When Sc2MoO6 in P42/mnm is calculated with r²SCAN, the volume is 11.7 Å³ per atom.
When the (21-31) surface plane of rhombohedral K₄CaBr₆ (potassium calcium bromide) in R-3c is calculated with r²SCAN+rVV10, the surface energy is 0.28 J/m².
When the (112) surface plane of tetragonal Ca₂Pd₂Pt₂P₃ (calcium palladium platinum phosphide) in I-4m2 is calculated with r²SCAN, the surface energy is 1.11 J/m².
When AlZr6N3 in P21/m is calculated with r²SCAN, the formation energy is -1.26 eV per atom.
We ran r²SCAN on carbon in an interstitial position (Cᵢ) in orthorhombic NiGe₂ (nickel germanide) in Cmce and found that its binding energy of one added C atom is -3.07 eV, its volume that one added C atom takes up is 11.6 Å³ and its change of the cell's net moment with one C atom added is 0.00 μB.
When trigonal Ba₃Mg₈VP₈O₃₂ in P-3 is calculated with r²SCAN0 (remark: the magnetic order is undecided), the largest atomic moment is 2.41 μB and the magnetisation is 0.05 T.
When tetragonal Cd₄TeSe₂S in I-42m is calculated with r²SCAN+rVV10, the volume is 28.9 Å³ per atom.
We ran r²SCAN+U on monoclinic Cr₂Te₄O₁₁ in P2₁/c and found that its formation energy is -1.52 eV per atom.